Calculations on the (10-10) surface of CaAs in P-62m (4.5 Å film) with DFT (LDA) yield an ionization potential (IP) of 2.61 eV.
With r2SCAN+rVV10, we obtain for a 2D sheet of BiSb2GaTe6 in P1 (2L) (remark: doubtful) an ionization potential (IP) of 5.27 eV.
Calculations on the (010) surface of In3Al2N3P2 in Cm (3.6 Å thick) with hybrid DFT (HSE06) yield an ionization potential (IP) of 6.09 eV.
With HISS+SOC, we obtain for the (001) surface of CoGeTe in Pbca (11.0 Å thick) an ionization potential (IP) of 5.54 eV.
With r2SCAN+D4, we obtain for the (11-20) surface of Cd5S4Se in R-3m (3.8 Å film) an ionization potential (IP) of 5.54 eV.
Calculations on the neutral Se vacancy (V_Se) (site 1 of 3) in a sheet of InGa5Te3Se3 (36-atom simulation cell) with hybrid DFT (HSE06) (remark: doubtful) yield an ionization potential (IP) of 5.45 eV.
Calculations on the (100) surface of Ba2Cu2Cd2S5 in C2/m (19.9 Å film) with hybrid DFT (HSE06) yield an ionization potential (IP) of 4.39 eV.
Calculations on the (001) surface of LiPoO2Br in P21/m (14.3 Å film) with hybrid DFT (HSE06) yield an ionization potential (IP) of 6.52 eV.
Calculations on a 2D sheet of silver ruthenium bromide (Ag2RuBr6) in R-3 (1-layer) with HISS yield an ionization potential (IP) of 7.54 eV.
With r2SCAN+D4, we obtain for a 2D sheet of strontium iodide (SrI2) in R-3m (3L) an ionization potential (IP) of 6.98 eV.
With DFT (PBEsol), we obtain for the (100) surface of Zr2TiGeO8 in Cmmm (9.9 Å thick) an ionization potential (IP) of 7.58 eV.
Calculations on the (010) surface of SrSbS2I in P2_1/m (10.5 Å thick) with hybrid DFT (HSE06) yield an ionization potential (IP) of 5.75 eV.